First-principles data

HSE06 on r2SCAN+rVV10 geometries gives a free-standing (101) film of 2 cation layers cut from tetragonal (P42/nmc) HfO2 (indexed on a 3.6 × 3.6 × 5.2 Å cell, with 4 H2O taken up on each face per 45 Å² cell) (remark: not checked against measurements; it may have no barrier to the lower form; sensitive to the arrangement of H; only metastable; the k-mesh can miss a band edge) an ionisation energy (mean of both faces) of 6.66 eV, an electron affinity (mean of both faces) of 1.02 eV and a computed band gap (counting any surface states) of 5.6 eV.
one-shot HSE06 on r2SCAN+rVV10 orbitals and geometries gives a vacuum-separated ZrO₂ (101) slab containing 8 cation planes and constructed from the non-centrosymmetric orthorhombic structure (space group Pca2_1) (polar axis c, at +1.5% biaxial strain, bare) (remark: not checked against measurements; it may have no barrier to the lower form; only metastable; the k-mesh can miss a band edge) an ionisation energy (polarization's positive face) of 6.14 eV, an ionisation energy (polarization's negative face) of 7.40 eV, an electron affinity (polarization's positive face) of 1.45 eV, an electron affinity (polarization's negative face) of 2.71 eV and a computed band gap (counting any surface states) of 4.7 eV.